Simulation summary

amorphous In-Ga-Zn-O (In:Ga:Zn = 1:1:2), Zn atom (bonded to 4 O; 2.27 Å from the defect) at interstitial H (charge -1; as H on metal; nearest metals Zn at 1.7 Å, In at 1.9 Å, Zn at 2.3 Å, Zn at 2.9 Å and Ga at 3.1 Å) by r2SCAN meta-GGA (remark: such values missed their lab check; a learned potential made the glass; usually not the lowest form at this charge; includes a lasting rearrangement of the glass) -> quadrupole coupling C_Q of ⁶⁷Zn -28.3 MHz, field-gradient asymmetry η 0.82
a-InGaZnO4 (cooling rate 270 K/ps), Zn atom (bonded to 3 O; to 4 O without the defect; 3.02 Å from the defect) at an O vacancy (charge +2; the missing O was bonded to 1 In, 1 Ga and 2 Zn; nearest metals In at 2.4 Å, Zn at 2.4 Å, Ga at 2.6 Å, Zn at 3.0 Å and Zn at 3.2 Å) by r2SCAN meta-GGA (remark: such values missed their lab check; a learned potential made the glass) -> quadrupole coupling C_Q of ⁶⁷Zn 51.9 MHz, field-gradient asymmetry η 0.52
amorphous In-Zn oxide (In:Zn = 1:2), Zn atom (bonded to 4 O; 3.05 Å from the defect) at interstitial H (charge -1; as H on metal; nearest metals Zn at 1.5 Å, In at 2.2 Å, Zn at 2.5 Å, In at 2.6 Å and Zn at 2.8 Å) by HSE06 on r²SCAN geometries (remark: such values missed their lab check; a learned potential made the glass; usually not the lowest form at this charge; includes a lasting rearrangement of the glass) -> quadrupole coupling C_Q of ⁶⁷Zn 11.5 MHz
amorphous Ga-Zn oxide (Ga:Zn = 1:5), Zn atom (bonded to 4 O at 1.94 to 2.00 Å), defect-free, quenched sample 1 by LAK on r²SCAN geometries (remark: such values missed their lab check; a learned potential made the glass) -> quadrupole coupling C_Q of ⁶⁷Zn -10.6 MHz
amorphous In-Ga-Zn-O (In:Ga:Zn = 1:3:6), Zn atom (bonded to 4 O; 3.15 Å from the defect) at interstitial H (charge -1; as H on metal; nearest metals Zn at 1.7 Å, In at 1.9 Å, Zn at 2.8 Å, Zn at 2.9 Å and Zn at 3.2 Å) by r2SCAN meta-GGA (remark: such values missed their lab check; a learned potential made the glass; usually not the lowest form at this charge) -> quadrupole coupling C_Q of ⁶⁷Zn 27.2 MHz, field-gradient asymmetry η 0.30
a-InZnO (In:Zn = 1:3), Zn atom (bonded to 4 O at 1.90 to 2.20 Å), no defects, quench #1 by HSE06 on r²SCAN geometries (remark: such values missed their lab check; a learned potential made the glass) -> quadrupole coupling C_Q of ⁶⁷Zn 25.8 MHz
a-GaZnO (Ga:Zn = 5:1), Zn atom (bonded to 4 O; 3.25 Å from the defect) at interstitial H (charge -1; as H on metal; nearest metals Ga at 1.6 Å, Ga at 2.1 Å, Ga at 3.0 Å, Ga at 3.1 Å and Zn at 3.3 Å) by r2SCAN meta-GGA (remark: such values missed their lab check; a learned potential made the glass; usually not the lowest form at this charge; includes a lasting rearrangement of the glass) -> quadrupole coupling C_Q of ⁶⁷Zn -28.9 MHz, field-gradient asymmetry η 0.66
amorphous In-Ga-Zn-O (In:Ga:Zn = 2:1:1), Zn atom (bonded to 4 O; 2.69 Å from the defect) at interstitial H (charge -1; as H on metal; nearest metals Ga at 1.8 Å, In at 2.1 Å, Zn at 2.6 Å, Zn at 2.7 Å and In at 3.0 Å) by r2SCAN meta-GGA (remark: such values missed their lab check; a learned potential made the glass; usually not the lowest form at this charge) -> quadrupole coupling C_Q of ⁶⁷Zn -20.7 MHz, field-gradient asymmetry η 0.39
amorphous In-Ga-Zn-O (In:Ga:Zn = 3:1:2), Zn atom (bonded to 4 O at 1.93 to 2.07 Å), no defects, quench #3 by HSE06 on r²SCAN geometries (remark: such values missed their lab check; a learned potential made the glass) -> quadrupole coupling C_Q of ⁶⁷Zn -21.8 MHz
amorphous In-Ga-Zn-O (In:Ga:Zn = 4:2:3), Zn atom (bonded to 4 O; 2.90 Å from the defect) at interstitial H (charge +1; as a hydroxyl; nearest metals Zn at 2.3 Å, Zn at 2.4 Å, Zn at 2.8 Å, In at 2.9 Å and Zn at 2.9 Å) by r2SCAN meta-GGA (remark: such values missed their lab check; a learned potential made the glass) -> quadrupole coupling C_Q of ⁶⁷Zn -10.9 MHz, field-gradient asymmetry η 0.78
a-InZnO (In:Zn = 1:1), Zn atom (bonded to 4 O at 1.90 to 2.09 Å), no defects, quench #4 by HSE06 on r²SCAN geometries (remark: such values missed their lab check; a learned potential made the glass) -> quadrupole coupling C_Q of ⁶⁷Zn -25.4 MHz
amorphous In-Ga-Zn-O (In:Ga:Zn = 3:2:1), Zn atom (bonded to 4 O at 1.92 to 2.13 Å), no defects, quench #2 by r²SCAN with semicore states (remark: such values missed their lab check; a learned potential made the glass) -> quadrupole coupling C_Q of ⁶⁷Zn 22.5 MHz
amorphous In-Ga-Zn-O (In:Ga:Zn = 1:3:2), Zn atom (bonded to 4 O at 1.92 to 2.15 Å), no defects, quench #1 by LAK on r²SCAN geometries (remark: such values missed their lab check; a learned potential made the glass) -> quadrupole coupling C_Q of ⁶⁷Zn 22.8 MHz
amorphous In-Ga-Zn-O (In:Ga:Zn = 2:2:1), Zn atom (bonded to 4 O; 2.30 Å from the defect) at interstitial H (charge -1; as a hydroxyl; nearest metals Zn at 2.3 Å, Ga at 2.4 Å, Ga at 2.4 Å, In at 2.8 Å and In at 2.9 Å) by HSE06 on r²SCAN geometries (remark: such values missed their lab check; a learned potential made the glass; it may ionize in a larger cell; metals trap two of the electrons, and in HSE06 such forms are almost never as stable as charge +1) -> quadrupole coupling C_Q of ⁶⁷Zn -24.5 MHz
amorphous In-Ga-Zn-O (In:Ga:Zn = 1:1:4), Zn atom (bonded to 4 O at 1.90 to 2.05 Å), no defects, quench #4 by r2SCAN meta-GGA (remark: such values missed their lab check; a learned potential made the glass) -> quadrupole coupling C_Q of ⁶⁷Zn 18.5 MHz, field-gradient asymmetry η 0.68
a-GaZnO (Ga:Zn = 1:1), Zn atom (bonded to 4 O; 2.81 Å from the defect) at an O vacancy holding two H (charge +2; as one H on metal and a hydroxyl; the missing O was bonded to 2 Ga and 1 Zn; nearest metals Ga at 1.7 Å, Ga at 2.1 Å, Zn at 2.2 Å, Zn at 3.3 Å and Zn at 3.5 Å) by r2SCAN meta-GGA (remark: such values missed their lab check; a learned potential made the glass) -> quadrupole coupling C_Q of ⁶⁷Zn 31.0 MHz, field-gradient asymmetry η 0.48
a-GaZnO (Ga:Zn = 2:1), Zn atom (bonded to 4 O at 1.91 to 2.03 Å), no defects, quench #1 by r²SCAN with semicore states (remark: such values missed their lab check; a learned potential made the glass) -> quadrupole coupling C_Q of ⁶⁷Zn -20.4 MHz
amorphous In-Ga-Zn oxide (In:Ga:Zn = 5:1:6), Zn atom (bonded to 4 O at 1.94 to 2.00 Å), defect-free, quenched sample 1 by r2SCAN meta-GGA (remark: such values missed their lab check; a learned potential made the glass; the sign means little, as η is near 1) -> quadrupole coupling C_Q of ⁶⁷Zn -17.4 MHz, field-gradient asymmetry η 0.91